Simulation summary

crystal; space group; case; method; remark; result
Pd; No. 225; stretched along [100], otherwise unconstrained; DFT-PBEsol; past the first instability in r2SCAN; "true stress σ at a tensile strain of 22.5% 24.3 GPa; true stress σ at a tensile strain of 25% 25.7 GPa; true stress σ at a tensile strain of 27.5% 26.8 GPa; true stress σ at a tensile strain of 30% 27.6 GPa; true stress σ at a tensile strain of 32.5% 28.1 GPa; true stress σ at a tensile strain of 35% 28.4 GPa"
Ta; No. 229; substitutional Os; DFT-r2SCAN; not checked against measurements; solution energy of Os relative to bulk Os -1.46 eV
non-crystalline In–Ga–Zn oxide with [In]:[Ga]:[Zn] = 3:1:1; -; "O atom (bonded to 3 In; 3.83 Å from the defect) at an O vacancy holding one H (charge -1; as H on metal; the missing O was bonded to 2 In and 2 Zn; nearest metals Zn at 1.7 Å, In at 2.2 Å, Zn at 2.3 Å, In at 2.6 Å and Zn at 3.7 Å)"; DFT-r2SCAN; "not checked against measurements; a learned potential made the glass; it may ionize in a larger cell; metals trap two of the electrons, and in HSE06 such forms are almost never as stable as charge +1; without the cell's charged background, about 0.2 eV higher per unit of positive charge; with the core hole its sign may differ"; "initial-state O 1s core-level binding energy shift relative to the O average in the defect-free film -0.32 eV; initial-state oxygen 1s core-electron binding energy minus that of the same atom without the defect -0.14 eV"
Pt; No. 225; interstitial Br diffusion, Br2 atmosphere at 1 bar, treated as a dilute solid solution with no compound precipitation; PBEsol + harmonic transition-state theory on rescaled r2SCAN geometries and vibrations; "not checked against measurements; run without spin, though r2SCAN would give the crystal moments; the small cell strains the interstitial, raising its energy; the small cell strains the saddle, raising its energy"; "base-10 logarithm of the permeability in atoms per meter per second at 100 °C -83.0; base-10 logarithm of the permeability in atoms per meter per second at 400 °C -38.3; base-10 logarithm of the permeability in atoms per meter per second at 800 °C -17.5"